Q: What does r2SCAN molecular dynamics give for the recoil ejection of Si from the surface of amorphous SiO2 surface with a free OH density of 1.4 nm⁻² (23.43 eV Si recoil perpendicular to and away from the surface, site 1.27 Å below the outermost atom, 4 Si–O surface bonds, cell area 1.45 nm², 0 K, one run) (remark: a learned potential made the glass)?
A: The height gained by the silicon atom after 43.38 fs is 3.53 Å, the height gained by the silicon atom after 55.38 fs is 4.00 Å, the height gained by the silicon atom after 71.88 fs is 4.54 Å and the height gained by the silicon atom after 88.38 fs is 5.01 Å.

Q: What does PBEsol on HSE06 geometries give for the Ta_{Hf}-La_{Hf} complex in HfO2 (Pca21, No. 29) (charge -3, spin 1/2, about C1 symmetry, nucleus: Hf with 7 O at 2.05 to 2.20 Å, 3.44 Å from the atom with the most spin) (remark: the electron may be partly the host's own)?
A: The N↑ − N↓ in the atom's Voronoi cell is 0.010 electrons.